First-principles data

1. Ti(N(CH3)2)2(NH3)Cl adsorbed on N/Ti-terminated TiN(100): RPBE//rev-vdW-DF2 (remark: the same calculation in rev-vdW-DF2 missed its lab check) formation energy (against Ti(s), CH4(g), NH3(g), HCl(g) and H2(g)) 2.00 eV
2. CHCCHC on Co(0001): RPBE//rev-vdW-DF2 (remark: the same calculation in rev-vdW-DF2 missed its lab check) formation energy (against CH4(g) and H2(g)) 6.24 eV